Q: What does r2SCAN+rVV10 give for hexagonal ZnO(11-20) on orthorhombic Sb2S3(100)?
A: The work of separation is 0.490 J/m², the shortest distance across is 2.34 Å and the interface dipole is 0.00400 eV.

Q: What does r2SCAN+rVV10 give for fcc Pt(110) on skutterudite CoSb3(110)?
A: The shortest distance across is 2.46 Å.

Task: estimate the r2SCAN+rVV10 with HSE06 band edges result for Fm-3m BaF2(111) on P42/mnm GeO2(100), fit 2.
Answer: valence offset (film less substrate) -1.24 eV and conduction offset (film less substrate) 3.84 eV

Q: What does r2SCAN+rVV10 give for Ti-ended Ti3SiC2(0001) with a W(110) overlayer?
A: The work of separation is 5.16 J/m², the work of adhesion (at most twice the metal's surface energy) is 5.16 J/m², the contact angle is 71.5 degrees and the spacing is 2.45 Å.

Q: What does r2SCAN+rVV10 give for monolayer Sb2Te3 on Ag(100)?
A: The unrelaxed work of separation is 0.866 J/m², the spacing is 2.54 Å, the work function of the contact is 4.32 eV and the change of vacuum level on adding the sheet is -0.0947 eV.

Q: What does r2SCAN+rVV10 with HSE06 band edges give for Ruddlesden-Popper Ba2ZrS4(110) on tetragonal Bi2O2Se(112)?
A: The valence offset (film less substrate) is -0.0649 eV and the conduction offset (film less substrate) is 0.349 eV.

Q: What does r2SCAN+rVV10 give for rhombohedral PdCoO2(0001) on rhombohedral Al2O3(0001) (remark: this method failed a lab check: work of separation)?
A: The work of separation is 2.48 J/m².

Task: estimate the r2SCAN+rVV10 with HSE06 band edges result for Fm-3m LiF(100) on Pmc21 InGaN2(100) [wurtzite (11-20)].
Answer: valence offset (film less substrate) -4.06 eV and conduction offset (film less substrate) 6.19 eV

Q: What does r2SCAN+rVV10 with HSE06 band edges give for monoclinic InTaO4(010) on chalcopyrite CuBS2(101)?
A: The valence offset (film less substrate) is -2.74 eV and the conduction offset (film less substrate) is -0.118 eV.

Task: estimate the r²SCAN result for the TaGe2/Ge(110) interface.
Answer: interface energy 1.04 J/m²

Q: What does r2SCAN+rVV10 give for orthorhombic Ag2BaSnSe4(001) on c-BN(110)?
A: The work of separation is 0.422 J/m², the shortest distance across is 2.24 Å and the interface dipole is -0.914 eV.

Task: estimate the r2SCAN+rVV10 with HSE06 band edges result for Fm-3m Li2O(111) on Pnma LaGaO3(110).
Answer: valence offset (film less substrate) 1.67 eV and conduction offset (film less substrate) 2.84 eV

Task: estimate the r2SCAN+rVV10 result for B2 HoRh(110) on tetragonal ZnF2(110) (remark: this method failed a lab check: work of separation).
Answer: work of separation 1.74 J/m²

Q: What does r2SCAN+rVV10 with HSE06 band edges give for rock-salt KF(100) on rhombohedral RbLaO2(10-14)?
A: The valence offset (film less substrate) is -3.47 eV and the conduction offset (film less substrate) is 0.186 eV.

Q: What does r2SCAN+rVV10 with HSE06 band edges give for L21 Co2FeAl(110)/perovskite GdScO3(001) (remark: this method failed a lab check: a barrier's change between two metals on one substrate; 4f levels left out)?
A: The electron barrier is 3.12 eV and the hole barrier is 3.16 eV.

Q: What does r2SCAN+rVV10 with HSE06 band edges give for cubic HoTe(100)/cubic NaBr(100) (remark: this method failed a lab check: a barrier's change between two metals on one substrate; 4f levels left out)?
A: The electron barrier is 1.21 eV and the hole barrier is 4.13 eV.

Q: What does r2SCAN+rVV10 give for hexagonal Co(0001) on hexagonal Re(0001)?
A: The work of separation is 4.76 J/m², the shortest distance across is 2.45 Å and the contact potential is 0.181 eV.

Task: estimate the HSE06+SOC result for the interface of InxGa1−xN (x = 0.125) with InxGa1−xN (x = 0.25) (substrate: In0.25Ga0.75N(0001)).
Answer: electron barrier from the first layer into the second -0.247 eV, theoretical first layer's gap 2.59 eV and theoretical second layer's gap 2.26 eV

Task: estimate the r2SCAN+rVV10 with HSE06 band edges result for Fm-3m RbBr(100) on Fm-3m CaO(100).
Answer: valence offset (film less substrate) -1.74 eV and conduction offset (film less substrate) -1.69 eV

Q: What does r2SCAN+rVV10 give for hexagonal Pd2Si(0001) on tetragonal GeO2(110)?
A: The shortest distance across is 1.78 Å and the interface dipole is -1.23 eV.

Q: What does r2SCAN+rVV10 give for cubic Ir(110) on cubic C(111), coincidence cell 4?
A: The shortest distance across is 2.08 Å.

Task: estimate the HSE06+SOC result for the interface of Si with Si1−xGex (x = 0.1875) (substrate: Si0.75Ge0.25(001)).
Answer: electron barrier from the first layer into the second 0.144 eV, hole barrier from the first layer into the second -0.0983 eV, theoretical first layer's gap 0.961 eV and theoretical second layer's gap 1.01 eV

Q: What does r2SCAN+rVV10 give for α-AlAsO4(0001) on trigonal AlPO4(0001)?
A: The shortest distance across is 1.73 Å.

Task: estimate the r2SCAN+rVV10 result for fluorite CaF2(110) on C-type Pr2O3(110).
Answer: work of separation 1.83 J/m², shortest distance across 2.23 Å and interface dipole 0.491 eV

Task: estimate the r2SCAN+U result for 2H-GaCuO2.
Answer: shear modulus 63 GPa and Young's modulus 168 GPa

Task: estimate the r²SCAN result for a (311) slab of In2Sc6O (Fm-3m, #225).
Answer: work function 3.47 eV

Q: What does BEEF-vdW give for Ti2Ga2O7 (C2/m, #12) (compare: mixture)?
A: The formation energy in BEEF-vdW is -2.457 eV per atom, the spread of the formation energy over BEEF-vdW's ensemble is 0.225 eV per atom, the spread of the energy above the mixture of its competing phases is 7 meV per atom and the share of the ensemble in which it lies below the mixture of its competing phases is 0.00 %.

Task: estimate the GGA-PBEsol result for Tl2Cu2ZrTiTe6 (C2/m).
Answer: shear modulus 19 GPa and Young's modulus 49 GPa

Q: What does r2SCAN+rVV10 give for Pnma MoO3(100) on P63/mmc MoS2(0001)?
A: The work of separation is 0.278 J/m², the shortest distance across is 3.07 Å and the interface dipole is 1.44 eV.

Q: What does r2SCAN+rVV10 give for cubic ScAl3(110) on B20 PdGa(110)?
A: The work of separation is 3.27 J/m², the shortest distance across is 2.43 Å and the contact potential is -1.10 eV.

Task: estimate the r2SCAN+rVV10 with HSE06 band edges result for F-43m SiC(111)B on Fm-3m Be2C(111).
Answer: valence offset (film less substrate) -2.03 eV and conduction offset (film less substrate) -1.72 eV

Q: What does HSE06+SOC give for the interface of InxAl1−xAs (x = 0.625) with Al0.25Ga0.75As0.0625Sb0.9375 (substrate: InP(001))?
A: The electron barrier from the first layer into the second is 0.579 eV, the hole barrier from the first layer into the second is -0.870 eV, the theoretical first layer's gap is 1.15 eV and the theoretical second layer's gap is 0.857 eV.